{"compound": "Pt5ZnAs", "space_group": "P4/mmm", "method": "DFT (r2SCAN)", "crystallographic density Dx [g/cm^3]": 16.90, "E_hull (compound itself excluded from the hull) [meV atom⁻¹]": -6, "cohesive energy [eV per atom]": 5.01, "Fermi-level density of states [per eV per atom]": 0.45}
{"compound": "CaMg2Ga2N4", "space_group": "P42/m, tetragonal", "method": "hybrid DFT (HSE06)", "calculated smallest direct gap [eV]": 2.70, "crystallographic density Dx [g/cm^3]": 4.22, "E_hull (compound itself excluded from the hull) [meV atom⁻¹]": 12}
{"compound": "defect chalcopyrite zinc gallium telluride", "method": "r2SCAN+rVV10", "remark": "without LO-TO splitting", "top zone-centre optical mode [1/cm]": 217}
{"compound": "Fe2Co2Ge", "space_group": "R-3m", "system": "(10-11) surface", "method": "DFT (r2SCAN)", "surface energy [J/m2]": 2.2}
{"compound": "BaAu2P4", "space_group": "Fddd, orthorhombic", "method": "hybrid DFT (HSE06)", "calculated smallest direct gap [eV]": 1.09}
{"compound": "Ba2CoO3", "space_group": "Immm, orthorhombic", "method": "derived from displacements and Berry phases for the dielectric response (r2SCAN+rVV10)", "wavenumber of the lowest infrared-active vibration [1/cm]": 133}
{"compound": "Rb2Mn3O4", "space_group": "C2/c", "method": "DFT (r2SCAN)", "atomic volume [Å³ per atom]": 16}
{"compound": "Rh2Au", "space_group": "P-3m1, trigonal", "method": "DFT (r2SCAN)", "shear modulus of elasticity [GPa]": 85, "elastic modulus (E) [GPa]": 227}
{"compound": "AgZn2AlS4", "space_group": "I-4, tetragonal", "method": "DFT (r2SCAN)", "crystallographic density Dx [g/cm^3]": 4.01, "cohesive energy [eV per atom]": 3.58}
{"compound": "Ba3Si2As4", "space_group": "C2/c, monoclinic", "method": "DFT (r2SCAN)", "bulk modulus B [GPa]": 41}
{"compound": "Ni4Zn3Ge", "space_group": "I4/mmm, tetragonal", "method": "DFT (r2SCAN)", "bulk modulus B [GPa]": 171}
{"compound": "ThRh5As2", "space_group": "Immm, orthorhombic", "method": "DFT (r2SCAN)", "magnetization M [μB/atom]": 0.0}
{"compound": "Hf3Fe8Zn", "space_group": "R3m, rhombohedral", "method": "DFT (r2SCAN)", "shear modulus of elasticity [GPa]": 71, "elastic modulus (E) [GPa]": 183}
{"compound": "Ti8O13", "space_group": "R-3, rhombohedral", "method": "DD-r2SCANH", "calculated energy band gap [eV]": 0.3}
{"compound": "Mo3Se3I", "space_group": "R-3", "method": "r2SCAN+rVV10", "remark": "without scattering by electrons; metallic, and in good metals electrons carry most of the heat; the lattice part leaves out scattering by electrons, so may be too high", "κph,a (300 K, r2SCAN BTE) [W/(m K)]": 4.05, "r2SCAN lattice thermal conductivity κL in the b direction at 300 K from the phonon Boltzmann equation [W/(m K)]": 4.05, "κL along c at 300 K (r2SCAN-BTE) [W/(m K)]": 4.23, "direction-averaged phonon thermal conductivity of the isotopically pure crystal at 300 K from the Boltzmann transport equation with r2SCAN [W/(m K)]": 4.14, "largest eigenvalue of κ_lat (r2SCAN, phonon BTE, T = 300 K) [W/(m K)]": 4.23}
{"compound": "Mg2ZnAs2", "space_group": "P3m1", "method": "r2SCAN+rVV10", "magnetization M [μB/atom]": 0.0}
{"compound": "PuB2C", "space_group": "R-3m, rhombohedral", "method": "DFT (r2SCAN)", "atomic volume [Å³ per atom]": 11}
{"compound": "Hf3Zr2N4", "space_group": "C2/m, monoclinic", "method": "DFT (r2SCAN)", "RMS Fermi velocity vF,rms [10⁵ m/s]": 4.38, "ħω_p,a [eV]": 3.19, "plasma frequency along the b axis [eV]": 3.96, "ωp (E ∥ c) [eV]": 3.36}
{"compound": "SrPtSn", "space_group": "Pnma, orthorhombic", "method": "DFT (r2SCAN)", "shear modulus of elasticity [GPa]": 31, "elastic modulus (E) [GPa]": 82}
{"compound": "Fe3Al2Si4", "space_group": "Cmcm, orthorhombic", "system": "(130) face, spin polarisation off", "method": "DFT (r2SCAN)", "workfunction [eV]": 4.7}
{"compound": "WMo2O6", "space_group": "P21/c, monoclinic", "system": "(21-1) face", "method": "DFT (r2SCAN)", "workfunction [eV]": 4.1}
{"compound": "GaAl2P3", "space_group": "P3m1, trigonal", "system": "pair: Al Ga", "method": "a learned potential", "lowest two-atom swap energy from a machine-learned potential (MLIP-relaxed cells, no DFT relaxation) [eV]": 0.00, "energy above the parent crystal of the most favorable other chemical ordering, from a machine-learning interatomic potential in cells optimized by it and not by DFT (smallest cells, or any if clearly below the parent) [meV atom⁻¹]": 0.0}
{"compound": "ordered TiTe1.5S1.5", "space_group": "Pm, monoclinic", "method": "r2SCAN+rVV10", "bulk modulus B [GPa]": 35}
{"compound": "SrGaTaO5", "space_group": "C2/c, monoclinic", "system": "(001) face", "method": "DFT (r2SCAN)", "surface energy [J/m2]": 1.3}